Relaxed structures from a DFT study of these cases:
- GaCl3 adsorbed on a full inhibitor layer of (dimethylamino)trimethylsilane (bound by SiMe3(NMe2) + H* → SiC3H9* + C2H7N; 2.8 per nm²) on amorphous SiO2 with 4.1 OH per nm²
- the reaction O-H* + GaCl3 → O-GaCl2* + HCl at a full inhibitor layer of (dimethylamino)trimethylsilane (bound by SiMe3(NMe2) + H* → SiC3H9* + C2H7N; 2.8 per nm²) on amorphous SiO2 with 4.1 OH per nm²
- the reaction O-[C3H9Si]* + GaCl3 → O-GaCl2* + [C3H9Si]Cl at a full inhibitor layer of (dimethylamino)trimethylsilane (bound by SiMe3(NMe2) + H* → SiC3H9* + C2H7N; 2.8 per nm²) on amorphous SiO2 with 4.1 OH per nm²
- GaCl3 adsorbed on a full inhibitor layer of (dimethylamino)trimethylsilane (bound by SiMe3(NMe2) + H* → SiC3H9* + C2H7N; 2.8 per nm²), less one molecule per cell, on amorphous SiO2 with 4.1 OH per nm²
- the reaction O-H* + GaCl3 → O-GaCl2* + HCl at a full inhibitor layer of (dimethylamino)trimethylsilane (bound by SiMe3(NMe2) + H* → SiC3H9* + C2H7N; 2.8 per nm²), less one molecule per cell, on amorphous SiO2 with 4.1 OH per nm²
- the reaction O-[C3H9Si]* + GaCl3 → O-GaCl2* + [C3H9Si]Cl at a full inhibitor layer of (dimethylamino)trimethylsilane (bound by SiMe3(NMe2) + H* → SiC3H9* + C2H7N; 2.8 per nm²), less one molecule per cell, on amorphous SiO2 with 4.1 OH per nm²

They can include metastable forms and reference structures, such as a clean host or a free molecule. Learned potentials proposed many of the starting structures, and made any amorphous part.

A slab (C9Cl3GaH36O60Si32), relaxed in r2SCAN+rVV10 with the first 34 atoms held:
141
Lattice="12.0481 0 0 -0.1842 12.0409 0 0 0 27.5" pbc="T T F"
H 6.495 8.504 6
H 1.397 2.37 6.221
H 5.891 4.253 6.189
H 11.44 11.547 6.235
O 0.269 11.591 6.618
O 0.771 2.226 6.933
O 8.161 3.645 7.092
H 10.633 4.226 7.212
Si 6.606 3.958 7.436
Si 6.571 8.685 7.449
Si 0.771 0.764 7.654
O 7.192 10.182 7.743
H 2.94 4.14 7.884
Si 9.444 3.98 8.027
O 5.941 2.668 8.148
O 7.549 7.546 8.092
O 5.076 8.57 8.086
O 2.237 0.405 8.21
O 6.488 5.182 8.481
O 9.145 0.083 8.704
O 11.695 0.874 8.784
O 9.067 5.368 8.81
O 3.884 10.753 8.875
O 9.703 2.679 8.951
Si 7.654 6.183 8.968
Si 7.948 10.878 9
Si 3.326 0.06 9.347
Si 10.2 1.178 9.301
Si 4.285 9.267 9.312
O 8.806 9.659 9.647
O 2.968 8.441 9.835
O 6.863 11.426 10.101
O 5.329 9.28 10.562
O 2.308 11.819 10.685
Si 3.018 4.309 9.326
O 3.04 5.904 9.462
O 4.47 1.161 9.661
Si 5.354 2.515 9.653
O 4.377 3.743 9.991
O 1.798 3.624 10.14
O 7.306 6.426 10.526
Si 2.848 7.024 10.58
O 6.555 2.633 10.737
O 10.347 1.102 10.908
Si 9.206 9.489 11.22
O 1.399 6.767 11.273
O 11.748 3.282 11.544
O 10.672 10.041 11.547
O 4.126 7.048 11.597
O 9.058 3.198 11.718
Si 1.315 3.33 11.66
O 9.014 7.963 11.701
Si 7.111 11.489 11.722
Si 10.464 2.381 11.912
Si 7.621 2.468 11.935
Si 7.674 7.084 11.939
Si 4.972 8.41 11.921
Si 1.993 0.297 12.125
O 7.922 0.887 12.061
O 8.178 10.36 12.098
O 1.982 1.932 12.176
O 0.306 11.849 12.381
O 6.422 7.977 12.502
O 1.727 4.58 12.642
Si 1.183 6.12 12.757
O 5.912 11.267 12.791
O 4.03 9.273 12.896
Si 11.368 10.674 12.868
O 7.983 5.998 13.101
O 2.744 11.615 13.231
O 10.694 1.914 13.429
O 7.088 2.91 13.396
O 11.742 6.074 13.412
O 0.168 9.424 13.459
O 1.935 7.238 13.678
O 10.313 11.379 13.9
Si 3.364 10.303 13.957
H 4.184 3.312 14.436
H 5.059 4.848 14.431
Si 1.142 8.497 14.376
Si 5.916 11.381 14.438
Si 10.222 0.836 14.544
H 1.39 1.536 14.518
Si 8.293 6.394 14.644
O 9.734 7.108 14.741
O 6.1 0.91 14.813
Si 7.258 2.023 14.759
H 6.855 8.103 14.847
O 8.671 1.243 14.856
Si 11.249 6.55 14.909
O 2.3 9.497 14.873
O 4.5 10.814 14.964
C 4.476 4.164 15.055
O 7.083 10.555 15.165
O 7.119 7.284 15.281
H 3.564 4.683 15.36
O 0.154 7.767 15.434
C 1.693 1.626 15.561
O 8.47 5.056 15.598
H 2.693 1.202 15.654
H 7.795 4.294 15.716
H 1.757 2.695 15.78
O 11.02 0.988 15.914
O 6.956 3.085 15.957
O 11.261 5.341 15.977
H 0.178 10.437 16.122
H 9.434 8.977 16.259
H 9.882 10.67 16.474
Si 5.439 3.644 16.556
Si 0.444 0.818 16.683
Si 7.482 10.413 16.811
H 0.692 5.27 16.855
C 9.245 9.87 16.852
H 4.516 1.37 16.967
C 0.536 11.04 16.956
Ga 9.812 5.054 17.068
H 6.274 5.918 17.139
H 1.592 10.809 17.112
H 8.226 0.757 17.318
H 6.367 8.226 17.288
C 4.616 2.299 17.529
H 5.25 9.589 17.462
H 6.509 0.429 17.605
Cl 1.808 5.267 17.558
C 6.278 9.256 17.627
C 7.513 0.012 17.673
C 5.865 5.059 17.67
H 3.612 2.639 17.8
H -0.012 10.708 17.841
H 9.556 9.658 17.877
Cl 9.559 3.159 17.971
H 4.96 5.395 18.182
C 0.458 1.635 18.346
H 0.4 2.722 18.3
Cl 9.356 6.734 18.299
H 6.583 4.753 18.436
H 5.161 2.094 18.453
H 6.457 9.266 18.706
H 7.535 11.889 18.736
H 1.408 1.375 18.827
H 11.703 1.274 18.991

A slab (C9Cl2GaH35O60Si32), relaxed in r2SCAN+rVV10 with the first 34 atoms held:
139
Lattice="12.0481 0 0 -0.1842 12.0409 0 0 0 27.5" pbc="T T F"
H 6.495 8.504 6
H 1.397 2.37 6.221
H 5.891 4.253 6.189
H 11.44 11.547 6.235
O 0.269 11.591 6.618
O 0.771 2.226 6.933
O 8.161 3.645 7.092
H 10.633 4.226 7.212
Si 6.606 3.958 7.436
Si 6.571 8.685 7.449
Si 0.771 0.764 7.654
O 7.192 10.182 7.743
H 2.94 4.14 7.884
Si 9.444 3.98 8.027
O 5.941 2.668 8.148
O 7.549 7.546 8.092
O 5.076 8.57 8.086
O 2.237 0.405 8.21
O 6.488 5.182 8.481
O 9.145 0.083 8.704
O 11.695 0.874 8.784
O 9.067 5.368 8.81
O 3.884 10.753 8.875
O 9.703 2.679 8.951
Si 7.654 6.183 8.968
Si 7.948 10.878 9
Si 3.326 0.06 9.347
Si 10.2 1.178 9.301
Si 4.285 9.267 9.312
O 8.806 9.659 9.647
O 2.968 8.441 9.835
O 6.863 11.426 10.101
O 5.329 9.28 10.562
O 2.308 11.819 10.685
Si 3.018 4.309 9.324
O 3.043 5.904 9.458
O 4.47 1.161 9.66
Si 5.353 2.515 9.652
O 4.376 3.743 9.991
O 1.797 3.621 10.133
O 7.306 6.426 10.526
Si 2.847 7.022 10.576
O 6.551 2.632 10.738
O 10.345 1.105 10.908
Si 9.207 9.492 11.22
O 1.397 6.763 11.261
O 11.748 3.284 11.538
O 4.126 7.044 11.593
O 10.671 10.045 11.554
O 9.051 3.202 11.711
Si 1.315 3.329 11.653
O 9.015 7.965 11.697
Si 7.11 11.49 11.721
Si 10.459 2.389 11.905
Si 7.617 2.469 11.935
Si 7.678 7.083 11.939
Si 4.973 8.406 11.917
Si 1.992 0.297 12.127
O 7.919 0.888 12.063
O 8.177 10.361 12.098
O 1.98 1.932 12.176
O 0.305 11.849 12.39
O 6.421 7.972 12.505
O 1.731 4.579 12.633
Si 1.18 6.119 12.748
O 5.91 11.266 12.789
O 4.03 9.269 12.893
Si 11.363 10.678 12.878
O 7.996 6.001 13.1
O 2.742 11.612 13.237
O 10.683 1.927 13.423
O 7.08 2.911 13.396
O 11.744 6.073 13.403
O 0.156 9.428 13.48
O 1.937 7.239 13.663
O 10.307 11.391 13.904
Si 3.364 10.294 13.955
Si 1.136 8.487 14.375
Si 5.918 11.376 14.435
Si 10.216 0.85 14.539
H 4.187 3.511 14.476
H 1.121 2.282 14.626
H 5.052 5.048 14.601
Si 8.312 6.394 14.644
O 9.752 7.106 14.748
O 6.093 0.906 14.811
Si 7.247 2.024 14.758
H 6.82 8.058 14.808
O 8.665 1.251 14.861
Si 11.263 6.517 14.921
O 2.301 9.485 14.87
O 4.505 10.801 14.961
H 2.47 1.254 15.119
C 4.48 4.306 15.166
O 7.094 10.559 15.157
O 7.127 7.276 15.279
O 0.17 7.744 15.44
C 1.658 1.884 15.488
H 3.565 4.794 15.512
O 8.478 5.057 15.599
H 7.801 4.309 15.714
O 11.029 1.02 15.899
O 11.266 5.289 15.945
H 2.109 2.738 15.996
O 6.938 3.083 15.955
H 0.398 10.623 16.111
H 9.511 9.047 16.204
H 9.934 10.735 16.507
Si 0.475 1 16.634
Si 5.465 3.663 16.607
C 9.3 9.911 16.833
Si 7.521 10.411 16.792
H 4.386 1.435 16.895
C 0.701 11.254 16.945
Ga 9.857 5.037 17.054
H 1.769 11.098 17.112
H 8.162 0.781 17.31
H 6.388 5.874 17.271
H 5.326 9.409 17.332
H 6.59 8.171 17.384
C 4.595 2.303 17.522
H 6.463 0.363 17.596
C 6.363 9.208 17.617
C 7.489 0 17.664
C 5.953 5.011 17.778
H 0.166 10.894 17.827
H 3.641 2.689 17.891
H 9.592 9.653 17.854
Cl 9.489 3.166 17.984
H 0.354 2.95 18.184
C 0.465 1.87 18.273
H 5.07 5.365 18.316
Cl 9.411 6.726 18.292
H 5.175 1.983 18.389
H 6.671 4.652 18.519
H 1.433 1.668 18.745
H 6.437 9.333 18.7
H 7.519 11.886 18.726
H 11.736 1.501 18.944

A slab (C9H36O60Si32), relaxed in r2SCAN+rVV10 with the first 34 atoms held:
137
Lattice="12.0481 0 0 -0.1842 12.0409 0 0 0 27.5" pbc="T T F"
H 6.495 8.504 6
H 1.397 2.37 6.221
H 5.891 4.253 6.189
H 11.44 11.547 6.235
O 0.269 11.591 6.618
O 0.771 2.226 6.933
O 8.161 3.645 7.092
H 10.633 4.226 7.212
Si 6.606 3.958 7.436
Si 6.571 8.685 7.449
Si 0.771 0.764 7.654
O 7.192 10.182 7.743
H 2.94 4.14 7.884
Si 9.444 3.98 8.027
O 5.941 2.668 8.148
O 7.549 7.546 8.092
O 5.076 8.57 8.086
O 2.237 0.405 8.21
O 6.488 5.182 8.481
O 9.145 0.083 8.704
O 11.695 0.874 8.784
O 9.067 5.368 8.81
O 3.884 10.753 8.875
O 9.703 2.679 8.951
Si 7.654 6.183 8.968
Si 7.948 10.878 9
Si 3.326 0.06 9.347
Si 10.2 1.178 9.301
Si 4.285 9.267 9.312
O 8.806 9.659 9.647
O 2.968 8.441 9.835
O 6.863 11.426 10.101
O 5.329 9.28 10.562
O 2.308 11.819 10.685
Si 3.025 4.303 9.328
O 3.056 5.898 9.45
O 4.474 1.159 9.663
Si 5.363 2.511 9.658
O 4.383 3.736 9.996
O 1.805 3.621 10.152
O 7.311 6.461 10.519
Si 2.867 7.019 10.568
O 6.562 2.629 10.756
O 10.329 1.073 10.904
O 1.417 6.765 11.249
Si 9.2 9.483 11.219
O 10.674 10.036 11.514
O 11.748 3.244 11.553
O 4.137 7.039 11.588
Si 1.318 3.321 11.67
O 9.018 7.967 11.725
Si 7.099 11.476 11.715
O 9.064 3.164 11.813
Si 10.48 2.324 11.919
Si 4.976 8.406 11.925
Si 7.595 2.442 11.983
Si 7.671 7.093 11.958
Si 1.994 0.291 12.131
O 7.915 0.869 12.081
O 8.173 10.358 12.093
O 1.984 1.928 12.201
O 0.301 11.847 12.374
O 6.413 7.97 12.52
O 1.703 4.581 12.647
Si 1.179 6.133 12.729
O 5.862 11.27 12.736
Si 11.367 10.657 12.838
O 3.99 9.259 12.877
O 7.977 5.95 13.039
O 11.715 6.143 13.317
O 2.73 11.614 13.258
O 10.708 1.85 13.433
O 7.06 2.882 13.446
O 0.175 9.416 13.427
H 9.386 3.846 13.604
O 1.927 7.23 13.681
O 10.286 11.326 13.863
Si 3.356 10.283 13.959
Si 1.124 8.492 14.365
Si 5.919 11.353 14.385
Si 10.193 0.764 14.526
O 9.401 4.254 14.479
Si 8.617 5.691 14.501
H 4.133 3.461 14.693
O 6.097 0.867 14.802
Si 7.25 1.996 14.821
O 9.726 6.829 14.85
O 8.662 1.196 14.868
Si 11.307 6.486 14.886
O 2.272 9.501 14.886
O 4.524 10.761 14.948
H 2.025 1.516 15
H 0.943 2.915 15.024
H 5.031 4.96 14.975
O 7.153 10.546 14.995
O 0.116 7.773 15.414
C 4.446 4.174 15.459
C 1.468 2.192 15.653
H 11.157 4.463 15.668
O 7.522 5.659 15.677
H 9.647 9.078 15.673
O 11.008 0.869 15.888
H 3.543 4.638 15.865
O 11.68 5.251 15.865
H 7.365 4.744 15.965
O 6.939 2.941 16.096
H 2.198 2.752 16.237
H 6.63 7.756 16.299
Si 7.556 10.049 16.544
C 9.365 9.646 16.557
H 9.977 10.549 16.592
H 1.154 11.078 16.574
H 4.367 1.111 16.794
Si 0.301 1.273 16.771
Si 5.449 3.363 16.8
H 5.424 8.887 16.932
C 6.478 8.6 16.973
H 9.614 9.039 17.432
C 0.881 11.741 17.397
H 7.943 0.313 17.465
C 4.607 1.877 17.533
C 7.201 11.45 17.721
H 6.137 11.693 17.73
H 11.414 3.313 17.847
H 6.228 5.505 17.813
H 3.674 2.202 18.004
H 6.692 8.251 17.987
H 1.795 11.951 17.96
H 0.201 11.196 18.055
C 11.781 2.34 18.184
C 5.861 4.544 18.174
H 5.223 1.429 18.315
H 10.98 1.851 18.743
H 7.481 11.164 18.739
H 6.612 4.118 18.843
H 4.962 4.734 18.767
H 0.556 2.526 18.877

A slab (C9Cl3GaH36O60Si32), relaxed in r2SCAN+rVV10 with the first 34 atoms held:
141
Lattice="12.0481 0 0 -0.1842 12.0409 0 0 0 27.5" pbc="T T F"
H 6.495 8.504 6
H 1.397 2.37 6.221
H 5.891 4.253 6.189
H 11.44 11.547 6.235
O 0.269 11.591 6.618
O 0.771 2.226 6.933
O 8.161 3.645 7.092
H 10.633 4.226 7.212
Si 6.606 3.958 7.436
Si 6.571 8.685 7.449
Si 0.771 0.764 7.654
O 7.192 10.182 7.743
H 2.94 4.14 7.884
Si 9.444 3.98 8.027
O 5.941 2.668 8.148
O 7.549 7.546 8.092
O 5.076 8.57 8.086
O 2.237 0.405 8.21
O 6.488 5.182 8.481
O 9.145 0.083 8.704
O 11.695 0.874 8.784
O 9.067 5.368 8.81
O 3.884 10.753 8.875
O 9.703 2.679 8.951
Si 7.654 6.183 8.968
Si 7.948 10.878 9
Si 3.326 0.06 9.347
Si 10.2 1.178 9.301
Si 4.285 9.267 9.312
O 8.806 9.659 9.647
O 2.968 8.441 9.835
O 6.863 11.426 10.101
O 5.329 9.28 10.562
O 2.308 11.819 10.685
Si 3.019 4.301 9.326
O 3.061 5.896 9.45
O 4.478 1.157 9.663
Si 5.365 2.511 9.665
O 4.372 3.729 9.998
O 1.788 3.626 10.142
O 7.293 6.472 10.507
Si 2.871 7.018 10.565
O 6.546 2.641 10.785
O 10.328 1.079 10.904
O 1.419 6.765 11.242
Si 9.189 9.486 11.222
O 10.666 10.028 11.514
O 11.736 3.239 11.572
O 4.136 7.04 11.59
Si 1.306 3.314 11.659
O 9.012 7.968 11.722
Si 7.093 11.487 11.718
O 9.055 3.165 11.848
Si 10.465 2.318 11.937
Si 7.671 7.085 11.945
Si 4.983 8.402 11.925
Si 7.584 2.442 12.013
Si 1.987 0.286 12.126
O 7.929 0.873 12.057
O 8.157 10.357 12.098
O 1.981 1.923 12.183
O 0.293 11.841 12.359
O 6.416 7.954 12.524
O 1.701 4.57 12.639
Si 1.176 6.121 12.713
O 5.854 11.327 12.75
Si 11.39 10.629 12.828
O 4.012 9.262 12.887
O 8.013 5.908 12.976
O 11.707 6.152 13.284
O 2.707 11.6 13.256
O 10.706 1.814 13.442
O 0.223 9.387 13.38
O 7.067 2.847 13.494
H 9.279 3.827 13.713
O 1.942 7.19 13.684
O 10.339 11.27 13.896
Si 3.353 10.282 13.958
Si 1.141 8.464 14.348
Si 5.895 11.395 14.402
Si 10.199 0.71 14.527
H 0.999 1.975 14.48
Si 8.562 5.736 14.486
O 9.295 4.275 14.57
H 3.478 4.106 14.679
O 8.652 1.071 14.808
O 6.089 0.892 14.883
Si 7.298 1.971 14.882
H 5.229 4.237 14.921
Si 11.313 6.465 14.861
O 9.733 6.803 14.866
O 2.287 9.468 14.883
O 7.099 10.528 14.996
O 4.494 10.801 14.953
H 4.204 5.662 15.102
C 4.26 4.585 15.275
H 2.446 1.674 15.429
O 0.118 7.757 15.391
C 1.433 2.075 15.476
O 7.297 5.959 15.461
H 1.485 3.148 15.678
H 11.108 4.478 15.729
O 11.73 5.214 15.803
H 9.445 8.87 15.839
O 10.963 0.867 15.919
H 6.086 7.946 16.074
O 7.172 2.885 16.172
H 7.51 6.24 16.356
H 1.115 10.97 16.432
Si 7.373 10.012 16.563
Si 0.334 1.194 16.709
C 9.153 9.507 16.672
H 9.798 10.39 16.663
H 4.639 1.811 16.834
C 6.165 8.637 16.915
Si 4.002 4.193 17.059
H 5.172 9.057 17.093
H 1.673 4.907 17.335
C 0.874 11.621 17.274
H 7.931 0.21 17.534
C 4.097 2.411 17.567
H 9.351 8.961 17.599
H 6.034 11.826 17.622
H 3.09 2.004 17.67
H 2.779 6.218 17.721
C 7.049 11.431 17.717
Ga 7.574 3.578 17.756
C 2.617 5.144 17.833
H 6.448 8.07 17.806
H 1.798 11.776 17.837
H 11.592 3.251 17.857
Cl 9.179 5.01 17.873
H 0.175 11.086 17.922
Cl 5.728 5.07 18.108
C 11.964 2.271 18.164
H 4.595 2.307 18.533
H 11.194 1.804 18.784
H 0.791 2.437 18.798
H 7.182 11.125 18.758
H 2.51 4.919 18.896
Cl 7.466 2.335 19.484

A slab (C6Cl2GaH27O60Si31), relaxed in r2SCAN+rVV10 with the first 34 atoms held:
127
Lattice="12.0481 0 0 -0.1842 12.0409 0 0 0 27.5" pbc="T T F"
H 6.495 8.504 6
H 1.397 2.37 6.221
H 5.891 4.253 6.189
H 11.44 11.547 6.235
O 0.269 11.591 6.618
O 0.771 2.226 6.933
O 8.161 3.645 7.092
H 10.633 4.226 7.212
Si 6.606 3.958 7.436
Si 6.571 8.685 7.449
Si 0.771 0.764 7.654
O 7.192 10.182 7.743
H 2.94 4.14 7.884
Si 9.444 3.98 8.027
O 5.941 2.668 8.148
O 7.549 7.546 8.092
O 5.076 8.57 8.086
O 2.237 0.405 8.21
O 6.488 5.182 8.481
O 9.145 0.083 8.704
O 11.695 0.874 8.784
O 9.067 5.368 8.81
O 3.884 10.753 8.875
O 9.703 2.679 8.951
Si 7.654 6.183 8.968
Si 7.948 10.878 9
Si 3.326 0.06 9.347
Si 10.2 1.178 9.301
Si 4.285 9.267 9.312
O 8.806 9.659 9.647
O 2.968 8.441 9.835
O 6.863 11.426 10.101
O 5.329 9.28 10.562
O 2.308 11.819 10.685
Si 3.022 4.303 9.33
O 3.036 5.898 9.461
O 4.473 1.162 9.662
Si 5.364 2.513 9.66
O 4.386 3.744 9.991
O 1.808 3.614 10.154
O 7.305 6.458 10.521
Si 2.856 7.023 10.576
O 6.563 2.634 10.758
O 10.336 1.079 10.903
Si 9.194 9.486 11.222
O 1.409 6.78 11.272
O 11.745 3.257 11.544
O 10.67 10.025 11.517
O 4.13 7.043 11.591
Si 1.315 3.322 11.672
O 9.007 7.967 11.731
Si 7.099 11.485 11.714
O 9.068 3.173 11.817
Si 10.483 2.331 11.917
Si 4.964 8.411 11.925
O 7.941 0.869 12.049
Si 7.602 2.438 11.981
Si 7.654 7.105 11.951
Si 1.994 0.294 12.129
O 8.16 10.353 12.096
O 1.974 1.928 12.205
O 0.303 11.838 12.351
O 6.402 7.973 12.527
O 1.692 4.583 12.649
Si 1.175 6.132 12.747
O 5.857 11.314 12.735
Si 11.389 10.642 12.829
O 3.989 9.269 12.88
O 7.957 5.966 13.052
O 11.708 6.143 13.347
O 2.723 11.616 13.258
O 10.725 1.849 13.425
O 0.209 9.398 13.396
O 7.092 2.857 13.454
H 9.303 3.802 13.675
O 1.927 7.216 13.708
O 10.335 11.303 13.88
Si 3.356 10.295 13.964
Si 1.136 8.493 14.371
Si 5.911 11.394 14.385
Si 10.236 0.75 14.522
O 9.347 4.268 14.522
Si 8.631 5.712 14.482
O 6.114 0.889 14.846
O 8.688 1.109 14.821
Si 7.31 1.977 14.842
Si 11.321 6.496 14.915
O 9.721 6.83 14.895
O 2.28 9.504 14.894
O 4.526 10.775 14.946
H 1.974 1.458 14.995
O 7.14 10.553 14.973
Cl 4.473 4.643 15.133
H 1.266 3.024 15.412
O 0.104 7.803 15.421
H 11.195 4.465 15.745
O 7.478 5.749 15.685
C 1.624 2.077 15.825
H 6.241 8.046 15.815
H 9.633 9.093 15.847
O 11.061 0.906 15.87
O 11.683 5.279 15.912
O 7.2 2.927 16.111
H 7.286 6.616 16.086
H 2.5 2.312 16.436
Ga 6.174 4.361 16.393
Si 7.464 10.064 16.532
H 1.062 10.961 16.627
C 9.278 9.717 16.667
H 9.855 10.645 16.654
Si 0.329 1.209 16.835
C 6.425 8.522 16.786
H 5.433 8.765 17.173
H 6.865 7.817 17.5
C 0.764 11.61 17.453
H 7.713 0.264 17.586
H 9.503 9.203 17.604
H 5.89 11.647 17.619
C 6.947 11.391 17.726
H 11.462 3.256 17.907
H 0.001 11.086 18.032
H 1.639 11.74 18.095
C 11.787 2.268 18.242
Cl 6.032 4.99 18.422
H 10.949 1.798 18.762
H 7.101 11.056 18.756
H 0.539 2.421 18.97
